DFT results

CO adsorbed on Pt(111)-(2×2)-O with 0.25 ML O in fcc hollows (associative (non-dissociative) adsorption at 0.94 nm⁻²) was studied in rev-vdW-DF2 (remark: at best metastable, as a reacted form is lower in r2SCAN+rVV10; a bond of the surface opens), where its shortest C(adsorbate)-O(surface) bond length equals 1.29 Å.